First-principles data

Formula, Space group, Case, Theory, Remark, Result
wurtzite CdS, P63mc, interstitial Au, DD-RSH-CAM, a lower state may be missing; this method missed its lab check, maximum stable charge state 1 e; q_min (lowest stable charge state) 0.00 e
tetragonal lead titanate, -, "As atom occupying an O lattice site, on the 1b site with 1 Ti neighbours at a mean 1.76 Å", DFT-HSE06, a further charge may be stable; not checked against measurements, maximum stable charge state 7 e
monoclinic hafnium oxide, No. 14, Sr atom occupying a Hf lattice site, r2SCAN with HSE06 band edges, a further charge may be stable, maximum stable charge state 0.00 e
ordered Mg₀.₅Zn₀.₅O, No. 26, "Cr atom occupying a Mg lattice site, an ordered alloy", DD-RSH-CAM, a further charge may be stable; this method missed its lab check, maximum stable charge state 2 e; q_min (lowest stable charge state) 0.00 e